Calculated properties

Crystal, Symmetry, Case, Functional, Average linear-response Hubbard U (r2SCAN) [eV], "Mean linear-response V (metal–ligand, r2SCAN) [eV]"
rhombohedral Cu1 F6 Ni1, "R-3, no. 148", element: Ni, r2SCAN+U+V, 8.05, 1.51